DFT results

tetragonal P42/nmc ZrO2 with Si substituting 6.25% of the cations, clamped to the polar phase's (001) plane at -3% biaxial strain, in its own lowest orientation, one quasi-random Zr30Si2O64 cell
functional: DFT (r2SCAN)
remark: the same calculation in r2SCAN+rVV10 missed its lab check; the tetragonal cell is distorted, and is tetragonal only on average
εr^S (static, mean): 28.2
static εzz at fixed strain (z along both the film normal and the fourfold axis): 20.4
lowest principal static dielectric constant at constant strain: 19.9
ε2^S (static, ε1^S ≤ ε2^S ≤ ε3^S, principal values): 30.0
maximum principal value of the clamped static dielectric tensor (constant strain): 34.8

anatase TiO2 with 1 In for Ti and 1 P for Ti in 8 formula units, lowest arrangement found, stress-free, space group Cm, the ideal anatase cell's axes a ≤ b, single domain at 0 K and fixed strain
functional: DFT-PBEsol
remark: the same calculation in r2SCAN+rVV10 missed its lab check; the cell is polar, so this may be a frozen ferroelectric's response
mean zero-frequency dielectric permittivity ε(0): 32.9
a-axis static dielectric constant: 46.1
b-axis static dielectric constant: 34.3
static permittivity parallel to the c axis: 18.3

(111) MgO/CaO superlattice in the rock-salt structure, 1 and 1 cation planes in turn, stress-free, space group R-3m, pseudocubic axes a ≤ b ≤ c, single domain at 0 K and fixed strain
functional: r2SCAN+rVV10 with PBEsol's Born charges and ε∞
remark: not checked against measurements; r2SCAN+rVV10 misses the rise in permittivity seen in real (Be,Mg)O films
mean zero-frequency dielectric permittivity ε(0): 12.7
zero-frequency relative permittivity along the layer normal: 12.5
a-axis static dielectric constant: 12.7
b-axis static dielectric constant: 12.7
static permittivity parallel to the c axis: 12.7

t-ZrO2:La (P42/nmc) with 6.25% La on the cation sublattice and 1.56% charge-compensating V_O on the O sublattice, clamped to the polar phase's (111) plane at +3% biaxial strain, in its own lowest orientation, one quasi-random Zr30La2O63 cell
functional: DFT-PBEsol
remark: the same calculation in r2SCAN+rVV10 missed its lab check; the tetragonal cell is distorted, and is tetragonal only on average; linear only in small fields
εr^S (static, mean): 60.6
clamped static out-of-plane κ for a fourfold axis about 55° to the film normal: 25.7
lowest principal static dielectric constant at constant strain: 22.3
ε2^S (static, ε1^S ≤ ε2^S ≤ ε3^S, principal values): 29.6
maximum principal value of the clamped static dielectric tensor (constant strain): 129.9